Computed values

When a (012)-oriented surface of Ga$_{8}$Zn$_{3}$Ca$_{3}$ (Immm) is calculated with DFT-r2SCAN, the workfunction is 3.67 eV.

We ran DFT-r2SCAN on a (210)-oriented surface of SnNiEr (Pnma) (spin-restricted) and found that its workfunction is 3.72 eV.

We ran DFT-r2SCAN on a (210)-oriented surface of B2 MgSc and found that its workfunction is 3.47 eV.

We ran DFT-r2SCAN on a (131)-oriented surface of Cr$_{3}$CN (Cmcm) and found that its workfunction is 4.26 eV.

When the (113) surface of MoNiB2 (Pnma) (no spin) is calculated with DFT-r2SCAN, the workfunction is 4.73 eV.

When a (22-1)-oriented surface of Zr$_{5}$O$_{2}$ (C2/c) is calculated with DFT-r2SCAN, the workfunction is 3.61 eV.

We ran DFT-r2SCAN on a (001)-oriented surface of Zn$_{5}$CuZr (P4/mmm) and found that its workfunction is 3.61 eV.

When a (010)-oriented surface of HgHf$_{3}$N (Cmcm) is calculated with DFT-r2SCAN, the workfunction is 4.57 eV.

We ran DFT-r2SCAN on a (100)-oriented surface of Ni$_{2}$Sc$_{6}$Ge (Immm) (spin-restricted) and found that its workfunction is 2.89 eV.

When a (010)-oriented surface of Co$_{3}$Mn$_{2}$Si (Cmmm) is calculated with DFT-r2SCAN, the workfunction is 4.72 eV.

We ran r2SCAN+rVV10 on the (130) surface of Sb5Se (Imm2) and found that its workfunction is 4.33 eV.

We ran DFT-r2SCAN on a (10-14)-oriented surface of ZnSc$_{2}$O (R-3m) and found that its workfunction is 3.09 eV.

When a (0001)-oriented surface of Ge$_{2}$Te$_{3}$ (R-3m) is calculated with r2SCAN+rVV10, the workfunction is 4.99 eV.

We ran DFT-r2SCAN on a (111)-oriented surface of Cu$_{2}$MgY$_{2}$ (P4/mbm) and found that its workfunction is 3.33 eV.

When a (031)-oriented surface of trinickel boride (Pnma) (spin-restricted) is calculated with DFT (LDA), the workfunction is 5.46 eV.

When a (101)-oriented surface of In$_{6}$Ir (P4/mmm) is calculated with DFT-r2SCAN, the workfunction is 4.06 eV.

We ran DFT-r2SCAN on a (011)-oriented surface of Rh$_{3}$Ge$_{4}$ (Pnma) and found that its workfunction is 4.69 eV.

When a (331)-oriented surface of SnRuCo$_{2}$ (Fm-3m) is calculated with DFT-r2SCAN, the workfunction is 4.78 eV.

We ran DFT-r2SCAN on a (01-18)-oriented surface of NbTi$_{3}$C$_{4}$ (R-3m) and found that its workfunction is 4.07 eV.

When the (10-12) surface of LaAl2Si2 (P-3m1) is calculated with DFT-r2SCAN, the workfunction is 4.09 eV.

When the (104) surface of Ti4MoIr3 (I4/mmm) is calculated with DFT-r2SCAN, the workfunction is 3.87 eV.

When a (001)-oriented surface of La$_{4}$CaN$_{4}$ (I4/m) is calculated with DFT-PBEsol, the workfunction is 2.22 eV.

We ran DFT-r2SCAN on a (301)-oriented surface of umangite (Cu$_{3}$Se$_{2}$) and found that its workfunction is 5.24 eV.

When a (001)-oriented surface of V$_{3}$Ta$_{2}$C$_{4}$ (C2/m) is calculated with DFT-r2SCAN, the workfunction is 3.59 eV.